Simulation summary

Calculations on gaseous YMe3 (name: trimethylyttrium) with binary-encounter-Bethe (BEB) theory on G0W0 levels//ωB97X-D3(BJ) (remark: not checked against measurements) yield a total electron-impact ionization cross section at 70 eV of 16.4 Å², a total electron-impact ionization cross section at 100 eV of 15.5 Å², a total electron-impact ionization cross section at 200 eV of 11.9 Å², a total electron-impact ionization cross section at 500 eV of 6.78 Å² and a total electron-impact ionization cross section at 1000 eV of 4.07 Å².
Calculations on gaseous SeMe (name: methylselenium) with binary-encounter-Bethe (BEB) theory on G0W0 levels//ωB97X-D3(BJ) (remark: not checked against measurements) yield a total electron-impact ionization cross section at 70 eV of 7.80 Å², a total electron-impact ionization cross section at 100 eV of 7.27 Å², a total electron-impact ionization cross section at 200 eV of 5.43 Å², a total electron-impact ionization cross section at 500 eV of 3.04 Å² and a total electron-impact ionization cross section at 1000 eV of 1.81 Å².
Calculations on gaseous Si(OH)3 (name: trihydroxosilicon) with binary-encounter-Bethe (BEB) theory on G0W0 levels//ωB97X-D3(BJ) (remark: not checked against measurements) yield a total electron-impact ionization cross section at 70 eV of 8.73 Å², a total electron-impact ionization cross section at 100 eV of 8.79 Å², a total electron-impact ionization cross section at 200 eV of 7.37 Å², a total electron-impact ionization cross section at 500 eV of 4.52 Å² and a total electron-impact ionization cross section at 1000 eV of 2.79 Å².
Calculations on gaseous OsOF2 (name: difluorooxoosmium) with binary-encounter-Bethe (BEB) theory on G0W0 levels//ωB97X-D3(BJ) (remark: not checked against measurements) yield a total electron-impact ionization cross section at 70 eV of 8.67 Å², a total electron-impact ionization cross section at 100 eV of 8.97 Å², a total electron-impact ionization cross section at 200 eV of 7.89 Å², a total electron-impact ionization cross section at 500 eV of 5.05 Å² and a total electron-impact ionization cross section at 1000 eV of 3.18 Å².
With binary-encounter-Bethe (BEB) theory on G0W0 levels//ωB97X-D3(BJ), we obtain for gaseous GaMe3(PMe3) (name: trimethyl(trimethylphosphine)gallium) (remark: not checked against measurements) a total electron-impact ionization cross section at 70 eV of 27.0 Å², a total electron-impact ionization cross section at 100 eV of 26.0 Å², a total electron-impact ionization cross section at 200 eV of 20.4 Å², a total electron-impact ionization cross section at 500 eV of 12.0 Å² and a total electron-impact ionization cross section at 1000 eV of 7.36 Å².
With binary-encounter-Bethe (BEB) theory on G0W0 levels//ωB97X-D3(BJ), we obtain for gaseous Ru(allyl)Br (name: (allyl)bromoruthenium) (remark: not checked against measurements) a total electron-impact ionization cross section at 70 eV of 18.9 Å², a total electron-impact ionization cross section at 100 eV of 18.2 Å², a total electron-impact ionization cross section at 200 eV of 14.2 Å², a total electron-impact ionization cross section at 500 eV of 8.25 Å² and a total electron-impact ionization cross section at 1000 eV of 4.98 Å².
Calculations on gaseous InCl2(dmp) (name: dichloro(3-dimethylaminopropyl)indium) with binary-encounter-Bethe (BEB) theory on G0W0 levels//ωB97X-D3(BJ) (remark: not checked against measurements) yield a total electron-impact ionization cross section at 70 eV of 27.5 Å², a total electron-impact ionization cross section at 100 eV of 26.7 Å², a total electron-impact ionization cross section at 200 eV of 21.2 Å², a total electron-impact ionization cross section at 500 eV of 12.5 Å² and a total electron-impact ionization cross section at 1000 eV of 7.63 Å².
With binary-encounter-Bethe (BEB) theory on G0W0 levels//ωB97X-D3(BJ), we obtain for gaseous CuO (name: copper monoxide) (remark: not checked against measurements) a total electron-impact ionization cross section at 70 eV of 5.38 Å², a total electron-impact ionization cross section at 100 eV of 5.70 Å², a total electron-impact ionization cross section at 200 eV of 5.43 Å², a total electron-impact ionization cross section at 500 eV of 3.87 Å² and a total electron-impact ionization cross section at 1000 eV of 2.57 Å².
With binary-encounter-Bethe (BEB) theory on G0W0 levels//ωB97X-D3(BJ), we obtain for gaseous Ge(NH2)4 (name: tetraaminogermane) (remark: not checked against measurements) a total electron-impact ionization cross section at 70 eV of 14.7 Å², a total electron-impact ionization cross section at 100 eV of 14.3 Å², a total electron-impact ionization cross section at 200 eV of 11.4 Å², a total electron-impact ionization cross section at 500 eV of 6.71 Å² and a total electron-impact ionization cross section at 1000 eV of 4.06 Å².
With binary-encounter-Bethe (BEB) theory on G0W0 levels//ωB97X-D3(BJ), we obtain for gaseous Ir(NO) (name: nitrosyliridium) (remark: not checked against measurements) a total electron-impact ionization cross section at 70 eV of 11.3 Å², a total electron-impact ionization cross section at 100 eV of 11.0 Å², a total electron-impact ionization cross section at 200 eV of 8.84 Å², a total electron-impact ionization cross section at 500 eV of 5.30 Å² and a total electron-impact ionization cross section at 1000 eV of 3.24 Å².
Calculations on gaseous Se(tBu)Cl (name: (tert-butyl)chloroselenium) with binary-encounter-Bethe (BEB) theory on G0W0 levels//ωB97X-D3(BJ) (remark: not checked against measurements) yield a total electron-impact ionization cross section at 70 eV of 19.6 Å², a total electron-impact ionization cross section at 100 eV of 18.7 Å², a total electron-impact ionization cross section at 200 eV of 14.4 Å², a total electron-impact ionization cross section at 500 eV of 8.20 Å² and a total electron-impact ionization cross section at 1000 eV of 4.92 Å².
Calculations on gaseous MeCp (name: methylcyclopentadienyl radical) with binary-encounter-Bethe (BEB) theory on G0W0 levels//ωB97X-D3(BJ) (remark: not checked against measurements) yield a total electron-impact ionization cross section at 70 eV of 15.1 Å², a total electron-impact ionization cross section at 100 eV of 14.5 Å², a total electron-impact ionization cross section at 200 eV of 11.4 Å², a total electron-impact ionization cross section at 500 eV of 6.62 Å² and a total electron-impact ionization cross section at 1000 eV of 3.99 Å².
Calculations on gaseous In(iPr)3 (name: triisopropylindium) with binary-encounter-Bethe (BEB) theory on G0W0 levels//ωB97X-D3(BJ) (remark: not checked against measurements) yield a total electron-impact ionization cross section at 70 eV of 32.6 Å², a total electron-impact ionization cross section at 100 eV of 31.5 Å², a total electron-impact ionization cross section at 200 eV of 24.8 Å², a total electron-impact ionization cross section at 500 eV of 14.6 Å² and a total electron-impact ionization cross section at 1000 eV of 8.84 Å².
Calculations on gaseous ZrCl3(hmds) (name: (bis(trimethylsilyl)amido)trichlorozirconium) with binary-encounter-Bethe (BEB) theory on G0W0 levels//ωB97X-D3(BJ) (remark: not checked against measurements) yield a total electron-impact ionization cross section at 70 eV of 42.2 Å², a total electron-impact ionization cross section at 100 eV of 40.4 Å², a total electron-impact ionization cross section at 200 eV of 31.3 Å², a total electron-impact ionization cross section at 500 eV of 18.0 Å² and a total electron-impact ionization cross section at 1000 eV of 10.8 Å².
With binary-encounter-Bethe (BEB) theory on G0W0 levels//ωB97X-D3(BJ), we obtain for gaseous TiClBr (name: bromochlorotitanium) (remark: not checked against measurements) a total electron-impact ionization cross section at 70 eV of 11.7 Å², a total electron-impact ionization cross section at 100 eV of 11.1 Å², a total electron-impact ionization cross section at 200 eV of 8.58 Å², a total electron-impact ionization cross section at 500 eV of 4.94 Å² and a total electron-impact ionization cross section at 1000 eV of 2.98 Å².
Calculations on gaseous InCl2 (name: indium dichloride) with binary-encounter-Bethe (BEB) theory on G0W0 levels//ωB97X-D3(BJ) (remark: not checked against measurements) yield a total electron-impact ionization cross section at 70 eV of 11.2 Å², a total electron-impact ionization cross section at 100 eV of 10.8 Å², a total electron-impact ionization cross section at 200 eV of 8.55 Å², a total electron-impact ionization cross section at 500 eV of 5.09 Å² and a total electron-impact ionization cross section at 1000 eV of 3.11 Å².
With binary-encounter-Bethe (BEB) theory on G0W0 levels//ωB97X-D3(BJ), we obtain for gaseous 1,3,5-C6H3F3 (name: 1,3,5-trifluorobenzene) (remark: not checked against measurements) a total electron-impact ionization cross section at 70 eV of 14.4 Å², a total electron-impact ionization cross section at 100 eV of 14.7 Å², a total electron-impact ionization cross section at 200 eV of 12.6 Å², a total electron-impact ionization cross section at 500 eV of 7.86 Å² and a total electron-impact ionization cross section at 1000 eV of 4.89 Å².
With binary-encounter-Bethe (BEB) theory on G0W0 levels//ωB97X-D3(BJ), we obtain for gaseous HfFCl2 (name: dichlorofluorohafnium) (remark: not checked against measurements) a total electron-impact ionization cross section at 70 eV of 12.0 Å², a total electron-impact ionization cross section at 100 eV of 11.7 Å², a total electron-impact ionization cross section at 200 eV of 9.33 Å², a total electron-impact ionization cross section at 500 eV of 5.52 Å² and a total electron-impact ionization cross section at 1000 eV of 3.36 Å².
With binary-encounter-Bethe (BEB) theory on G0W0 levels//ωB97X-D3(BJ), we obtain for gaseous NbBr3 (name: niobium tribromide) (remark: not checked against measurements) a total electron-impact ionization cross section at 70 eV of 17.8 Å², a total electron-impact ionization cross section at 100 eV of 16.7 Å², a total electron-impact ionization cross section at 200 eV of 12.5 Å², a total electron-impact ionization cross section at 500 eV of 7.05 Å² and a total electron-impact ionization cross section at 1000 eV of 4.20 Å².
Calculations on gaseous TeCl(NH2) (name: amidochlorotellurium) with binary-encounter-Bethe (BEB) theory on G0W0 levels//ωB97X-D3(BJ) (remark: not checked against measurements) yield a total electron-impact ionization cross section at 70 eV of 11.7 Å², a total electron-impact ionization cross section at 100 eV of 11.0 Å², a total electron-impact ionization cross section at 200 eV of 8.26 Å², a total electron-impact ionization cross section at 500 eV of 4.65 Å² and a total electron-impact ionization cross section at 1000 eV of 2.77 Å².
With binary-encounter-Bethe (BEB) theory on G0W0 levels//ωB97X-D3(BJ), we obtain for gaseous RhMe(CO)4 (name: tetracarbonyl(methyl)rhodium) (remark: not checked against measurements) a total electron-impact ionization cross section at 70 eV of 20.9 Å², a total electron-impact ionization cross section at 100 eV of 21.1 Å², a total electron-impact ionization cross section at 200 eV of 17.7 Å², a total electron-impact ionization cross section at 500 eV of 10.9 Å² and a total electron-impact ionization cross section at 1000 eV of 6.72 Å².
With binary-encounter-Bethe (BEB) theory on G0W0 levels//ωB97X-D3(BJ), we obtain for gaseous Hf(OMe)4 (name: tetramethoxohafnium) (remark: not checked against measurements) a total electron-impact ionization cross section at 70 eV of 24.1 Å², a total electron-impact ionization cross section at 100 eV of 24.0 Å², a total electron-impact ionization cross section at 200 eV of 19.6 Å², a total electron-impact ionization cross section at 500 eV of 11.8 Å² and a total electron-impact ionization cross section at 1000 eV of 7.24 Å².
With binary-encounter-Bethe (BEB) theory on G0W0 levels//ωB97X-D3(BJ), we obtain for gaseous Ga(OAc)2 (name: bis(acetato)gallium) (remark: not checked against measurements) a total electron-impact ionization cross section at 70 eV of 18.2 Å², a total electron-impact ionization cross section at 100 eV of 18.4 Å², a total electron-impact ionization cross section at 200 eV of 15.6 Å², a total electron-impact ionization cross section at 500 eV of 9.80 Å² and a total electron-impact ionization cross section at 1000 eV of 6.15 Å².
With binary-encounter-Bethe (BEB) theory on G0W0 levels//ωB97X-D3(BJ), we obtain for gaseous GaCl2(hmds) (name: (bis(trimethylsilyl)amido)dichlorogallium) (remark: not checked against measurements) a total electron-impact ionization cross section at 70 eV of 36.8 Å², a total electron-impact ionization cross section at 100 eV of 35.4 Å², a total electron-impact ionization cross section at 200 eV of 27.8 Å², a total electron-impact ionization cross section at 500 eV of 16.3 Å² and a total electron-impact ionization cross section at 1000 eV of 9.91 Å².
With binary-encounter-Bethe (BEB) theory on G0W0 levels//ωB97X-D3(BJ), we obtain for gaseous Pd(CO)4 (name: tetracarbonylpalladium) (remark: not checked against measurements) a total electron-impact ionization cross section at 70 eV of 17.7 Å², a total electron-impact ionization cross section at 100 eV of 18.0 Å², a total electron-impact ionization cross section at 200 eV of 15.4 Å², a total electron-impact ionization cross section at 500 eV of 9.61 Å² and a total electron-impact ionization cross section at 1000 eV of 5.98 Å².
With binary-encounter-Bethe (BEB) theory on G0W0 levels//ωB97X-D3(BJ), we obtain for gaseous NbO(NH2)3 (name: triamidooxoniobium) (remark: not checked against measurements; a structure keeps a stray imaginary mode) a total electron-impact ionization cross section at 70 eV of 15.2 Å², a total electron-impact ionization cross section at 100 eV of 15.0 Å², a total electron-impact ionization cross section at 200 eV of 12.2 Å², a total electron-impact ionization cross section at 500 eV of 7.33 Å² and a total electron-impact ionization cross section at 1000 eV of 4.48 Å².
Calculations on gaseous Ga(CH2Ph)Cl2 (name: (benzyl)dichlorogallium) with binary-encounter-Bethe (BEB) theory on G0W0 levels//ωB97X-D3(BJ) (remark: not checked against measurements) yield a total electron-impact ionization cross section at 70 eV of 25.8 Å², a total electron-impact ionization cross section at 100 eV of 25.0 Å², a total electron-impact ionization cross section at 200 eV of 19.9 Å², a total electron-impact ionization cross section at 500 eV of 11.8 Å² and a total electron-impact ionization cross section at 1000 eV of 7.23 Å².
Calculations on gaseous Y(iPr)Cl2 (name: dichloro(isopropyl)yttrium) with binary-encounter-Bethe (BEB) theory on Hartree-Fock orbitals with an ωB97M-V threshold (remark: not checked against measurements) yield a total electron-impact ionization cross section at 70 eV of 18.5 Å², a total electron-impact ionization cross section at 100 eV of 17.8 Å², a total electron-impact ionization cross section at 200 eV of 13.9 Å², a total electron-impact ionization cross section at 500 eV of 8.03 Å² and a total electron-impact ionization cross section at 1000 eV of 4.84 Å².
Calculations on gaseous GeF(hmds) (name: (bis(trimethylsilyl)amido)fluorogermanium) with binary-encounter-Bethe (BEB) theory on Hartree-Fock orbitals with an ωB97M-V threshold (remark: not checked against measurements) yield a total electron-impact ionization cross section at 70 eV of 28.6 Å², a total electron-impact ionization cross section at 100 eV of 27.8 Å², a total electron-impact ionization cross section at 200 eV of 22.0 Å², a total electron-impact ionization cross section at 500 eV of 12.8 Å² and a total electron-impact ionization cross section at 1000 eV of 7.76 Å².
With binary-encounter-Bethe (BEB) theory on G0W0 levels//ωB97X-D3(BJ), we obtain for gaseous AlH3(PMe3) (name: trihydrido(trimethylphosphine)aluminium) (remark: not checked against measurements) a total electron-impact ionization cross section at 70 eV of 17.7 Å², a total electron-impact ionization cross section at 100 eV of 16.6 Å², a total electron-impact ionization cross section at 200 eV of 12.6 Å², a total electron-impact ionization cross section at 500 eV of 7.09 Å² and a total electron-impact ionization cross section at 1000 eV of 4.23 Å².
With binary-encounter-Bethe (BEB) theory on G0W0 levels//ωB97X-D3(BJ), we obtain for gaseous Si(OMe)3(dmae) (name: (2-dimethylaminoethoxy)trimethoxysilane) (remark: not checked against measurements) a total electron-impact ionization cross section at 70 eV of 32.9 Å², a total electron-impact ionization cross section at 100 eV of 32.6 Å², a total electron-impact ionization cross section at 200 eV of 26.4 Å², a total electron-impact ionization cross section at 500 eV of 15.8 Å² and a total electron-impact ionization cross section at 1000 eV of 9.63 Å².
Calculations on gaseous GeH(vinyl) (name: hydrido(vinyl)germanium) with binary-encounter-Bethe (BEB) theory on G0W0 levels//ωB97X-D3(BJ) (remark: not checked against measurements) yield a total electron-impact ionization cross section at 70 eV of 9.73 Å², a total electron-impact ionization cross section at 100 eV of 9.09 Å², a total electron-impact ionization cross section at 200 eV of 6.82 Å², a total electron-impact ionization cross section at 500 eV of 3.83 Å² and a total electron-impact ionization cross section at 1000 eV of 2.28 Å².